When an O vacancy in amorphous In-Zn oxide (In:Zn = 1:3) (153-atom sample no. 4) is calculated with HSE06 (relaxed in HSE06) + transition-state theory with r²SCAN prefactors (remark: a learned potential made the glass; not checked against measurements), the lg(D / cm² s⁻¹) at 100 °C, Fermi level at E_C, with trapping at charge 0 is -17.9, the lg(D / cm² s⁻¹) at 200 °C, Fermi level at E_C, with trapping at charge 0 is -14.7, the lg(D / cm² s⁻¹) at 300 °C, Fermi level at E_C, with trapping at charge 0 is -12.7 and the lg(D / cm² s⁻¹) at 400 °C, Fermi level at E_C, with trapping at charge 0 is -11.3.
We ran PBEsol on Sr-site-substituted SrTiO3 in the perovskite structure (3 Ba per 8 f.u.) (one quasi-random cell, stress-free, space group Cm) (remark: not checked against measurements) and found that its calculated band gap is 2.07 eV.
When NiPdP (P-62m) (r2SCAN structure) is calculated with LAK + Boltzmann transport with a constant mean free path (remark: not checked against measurements), the relative resistivity change in a transverse magnetic field (orbital effect, averaged over three axes, B times mean free path of 100 T nm) is 1.8 %, the relative resistivity change in a transverse magnetic field (orbital effect, averaged over three axes, B times mean free path of 1000 T nm) is 47 %, the longitudinal orbital MR ratio [ρ(B) − ρ(0)]/ρ(0) at Bℓ = 100 T nm, three-axis mean is 0.91 % and the longitudinal orbital MR ratio [ρ(B) − ρ(0)]/ρ(0) at Bℓ = 1000 T nm, three-axis mean is 20 %.
We ran r²SCAN+rVV10 on the 10-cation-layer free-standing (11-20) slab of hexagonal wurtzite AlN (P63mc) (with 3 H2O taken up on each face per 27 Å² cell) (remark: not checked against measurements; sensitive to the arrangement of H; the k-mesh can miss a band edge) and found that its ionisation potential averaged over the two faces is 5.64 eV, its electron affinity referenced to the mean vacuum level of the two surfaces is 1.29 eV and its calculated band gap (counting any surface states) is 4.36 eV.